Computed values

Formula & Case & Method & Remark & Mean bond length ⟨r⟩ of the stretching bonds [Å] \\
\hline
Ge(100)-(2×1)-H phase with all dimers doubly occupied as H–Ge–Ge–H & band of the antisymmetric C-H stretch of CH3 bonded to C (6 modes per cell) at the reacting site after the step Ge-H* + Hf(NEtMe)4 → Ge-Hf(NEtMe)3* + HNEtMe, 1.3 nm² supercell & rev-vdW-DF2 & the product may have lower forms & 1.102 \\
clean Cu(111) & band of the C-H stretch of CH bonded to two C and Cu (one mode per cell) at the reacting site after the step aniline → NHPh* + H* (aniline dissociates at a bond to H), 0.9 nm² supercell & PBEsol & the product may have lower forms & 1.101 \\